First-principles data

[rev-vdW-DF2] hydroxylated (0001) face of La2O3 in the hexagonal phase with an areal density of 10.0 OH per nm², band of the O-H stretch of weakly hydrogen-bonded OH bonded to three La (the higher in wavenumber of 2 such; one mode per cell) at the reacting site before the step O-H* + O-HfCl3* → (O)2HfCl2* + HCl (earlier: HfCl4 binds at O-H and loses Cl as HCl), cell covering 1.2 square nanometres (remark: one of several forms of this termination): mean bond distance of the stretching bonds = 0.975 Å